According to RPBE, hexagonal BeO [P6$_3$mc] (wurtzite-type, sheared along [$\bar{1}$2$\bar{1}$0] on (10$\bar{1}$0) with the remaining stresses relaxed to zero) has a true shear stress τ at γ = 1.4% of 2.10 GPa, a true shear stress τ at γ = 3.5% of 5.22 GPa, a true shear stress τ at γ = 7% of 10.2 GPa, a true shear stress τ at γ = 10.5% of 14.7 GPa, a true shear stress τ at γ = 14% of 18.6 GPa and a true shear stress τ at γ = 17.5% of 21.7 GPa.

According to DFT (r2SCAN), an ordered alloy with Sn on 1 of 8 Ge sites in Ge [Fd-3m] (neutral Ge7Sn cell of symmetry P-43m, in shear on (111) along [11-2], other stresses relaxed) has a true shear stress τ at γ = 1.4% of 0.55 GPa, a true shear stress τ at γ = 3.5% of 1.33 GPa, a true shear stress τ at γ = 7% of 2.51 GPa, a true shear stress τ at γ = 10.5% of 3.47 GPa, a true shear stress τ at γ = 14% of 4.23 GPa and a true shear stress τ at γ = 17.5% of 4.82 GPa.

According to DFT (PBEsol), hexagonal TaN [P$\bar{6}$2m] (ε-phase, shear system (01$\bar{1}$0)[2$\bar{1}$$\bar{1}$0], fully relaxed except for the applied shear stress) has a true shear stress τ at γ = 1.4% of 2.33 GPa, a true shear stress τ at γ = 3.5% of 5.81 GPa, a true shear stress τ at γ = 7% of 11.5 GPa, a true shear stress τ at γ = 10.5% of 16.9 GPa, a true shear stress τ at γ = 14% of 21.9 GPa and a true shear stress τ at γ = 17.5% of 26.6 GPa.

According to DFT (r2SCAN), Co [P63/mmc] (in shear on (10-10) along [-12-10], other stresses relaxed) has a true shear stress τ at γ = 1.4% of 0.80 GPa, a true shear stress τ at γ = 2.4% of 1.36 GPa, a true shear stress τ at γ = 3% of 1.64 GPa, a true shear stress τ at γ = 3.5% of 1.90 GPa, a true shear stress τ at γ = 4.4% of 2.19 GPa and a true shear stress τ at γ = 4.9% of 2.24 GPa.

At the DFT (r2SCAN) level, cubic ScAl$_3$ [Pm$\bar{3}$m] (L1₂ structure, shear on (001) along [110], all other stresses relaxed) shows a true shear stress τ at γ = 1.4% of 1.22 GPa, a true shear stress τ at γ = 3.5% of 2.95 GPa, a true shear stress τ at γ = 7% of 5.57 GPa, a true shear stress τ at γ = 10.5% of 7.94 GPa, a true shear stress τ at γ = 14% of 9.91 GPa and a true shear stress τ at γ = 17.5% of 10.9 GPa.

At the optB88-vdW level, hexagonal BN [P6$_3$/mmc] (layered hexagonal structure, (10$\bar{1}$0)[$\bar{1}$2$\bar{1}$0] shear, other stresses relaxed) (remark: past the first instability in r2SCAN+rVV10) shows a true shear stress τ at γ = 3.5% of 11.9 GPa, a true shear stress τ at γ = 7% of 23.6 GPa, a true shear stress τ at γ = 10.5% of 34.9 GPa, a true shear stress τ at γ = 14% of 45.7 GPa, a true shear stress τ at γ = 17.5% of 56.0 GPa and a true shear stress τ at γ = 21% of 65.2 GPa.

At the rev-vdW-DF2 level, hexagonal WSe$_2$ [P6$_3$/mmc] (2H polytype, pure shear stress on the (10$\bar{1}$0) plane in the [$\bar{1}$2$\bar{1}$0] direction) shows a true shear stress τ at γ = 21% of 9.23 GPa, a true shear stress τ at γ = 22.8% of 9.07 GPa and a true shear stress τ at γ = 24.5% of 8.79 GPa.

According to DFT (PBEsol), cubic BeSe [F$\bar{4}$3m] (under (111)[$\bar{1}$$\bar{1}$2] shear, all other stress components relaxed) has a true shear stress τ at γ = 1.4% of 0.64 GPa, a true shear stress τ at γ = 3.5% of 1.65 GPa, a true shear stress τ at γ = 7% of 3.44 GPa, a true shear stress τ at γ = 10.5% of 5.32 GPa, a true shear stress τ at γ = 14% of 7.26 GPa and a true shear stress τ at γ = 17.5% of 9.16 GPa.

At the RPBE level, CuBe [Pm-3m] (in shear on (110) along [001], other stresses relaxed) shows a true shear stress τ at γ = 1.4% of 1.65 GPa, a true shear stress τ at γ = 3.5% of 4.06 GPa, a true shear stress τ at γ = 7% of 7.77 GPa and a true shear stress τ at γ = 10.5% of 10.7 GPa.

According to DFT (PBEsol), Pt [Fm-3m] (in shear on (110) along [1-10], other stresses relaxed) (remark: sensitive to the electronic smearing; past the first instability in r2SCAN) has a true shear stress τ at γ = 7% of 3.19 GPa, a true shear stress τ at γ = 10.5% of 3.99 GPa, a true shear stress τ at γ = 14% of 4.37 GPa, a true shear stress τ at γ = 17.5% of 4.63 GPa, a true shear stress τ at γ = 21% of 4.80 GPa and a true shear stress τ at γ = 22.8% of 4.70 GPa.

At the RPBE level, NbN [Fm-3m] (under a constant hydrostatic tension of 2 GPa, in shear on (110) along [1-10], other stresses relaxed, stress and strain counted from the hydrostatic state) (remark: in r2SCAN the structure is unstable, or nearly so, even before it's strained) shows a true shear stress τ at γ = 21% of 20.3 GPa and a true shear stress τ at γ = 24.5% of 18.7 GPa.

At the RPBE level, orthorhombic Rh$_2$Si [Pnma] (Co$_2$Si-type phase, lattice parameters b < a < c, shear deformation in the (010)[001] system with relaxation of the other stresses) shows a true shear stress τ at γ = 17.5% of 8.47 GPa, a true shear stress τ at γ = 21% of 8.81 GPa and a true shear stress τ at γ = 24.5% of 8.98 GPa.

At the DFT (r2SCAN) level, cubic BAs [F$\bar{4}$3m] (shear plane (111), shear direction [11$\bar{2}$], isotropic tension held at 2 GPa, remaining stresses relaxed, with the hydrostatically expanded crystal as the stress and strain reference) shows a true shear stress τ at γ = 42% of 20.8 GPa and a true shear stress τ at γ = 45.5% of 20.7 GPa.